amorphous In-Ga oxide (In:Ga = 1:5), O atom (bonded to 3 Ga at 1.83 to 2.02 Å), defect-free, quenched sample 4 / r²SCAN with semicore states (remark: such values missed their lab check; a learned potential made the glass) / oxygen-17 quadrupolar coupling C_Q: 5.75 MHz
gallium zinc oxide (amorphous, 1 Ga per 1 Zn), O atom (bonded to 1 Ga and 2 Zn; 3.23 Å from the defect) at an O vacancy holding one H (charge +1; as H on metal; the missing O was bonded to 2 Ga and 1 Zn; nearest metals Ga at 1.8 Å, Ga at 2.7 Å, Zn at 3.0 Å, Zn at 3.5 Å and Ga at 3.6 Å) / LAK on r²SCAN geometries (remark: such values missed their lab check; a learned potential made the glass) / oxygen-17 quadrupolar coupling C_Q: 4.55 MHz
indium gallium oxide (amorphous, 2 In per 1 Ga), O atom (bonded to 4 In at 2.10 to 2.27 Å), no defects, quench #7 / r²SCAN with semicore states (remark: such values missed their lab check; a learned potential made the glass) / oxygen-17 quadrupolar coupling C_Q: 1.85 MHz
amorphous In-Zn oxide (In:Zn = 1:2), O atom (bonded to 3 In and 2 Zn at 2.02 to 2.42 Å), defect-free, quenched sample 4 / LAK on r²SCAN geometries (remark: such values missed their lab check; a learned potential made the glass) / oxygen-17 quadrupolar coupling C_Q: -2.39 MHz